First-principles data

Task: estimate the PBEsol+SOC result for Sc₂PdCu (P4/mmm, #123).
Answer: density of states within about 0.2 eV of the Fermi energy 0.719 states/eV per atom

Task: estimate the PBEsol result for MoRh2Cu (Pmmm).
Answer: density of states within about 0.2 eV of the Fermi energy 0.630 states/eV per atom, mean carrier speed at the Fermi energy 5.152 10⁵ m/s, polycrystalline shear modulus in the Voigt-Reuss-Hill approximation 121.0 GPa, Hill-averaged Young's modulus 315.0 GPa, ħω_p (directional average) 6.234 eV and directionally averaged resistivity–mean free path product 7.565 10⁻¹⁶ Ω m²

Q: What does LDA (VWN) give for Hf3NbC2Si2 (P3m1)?
A: The density of states within about 0.2 eV of the Fermi energy is 0.466 states/eV per atom.

Q: What does rSCAN give for Al₃Zr (P4/mmm, #123)?
A: The density of states within about 0.2 eV of the Fermi energy is 0.671 states/eV per atom.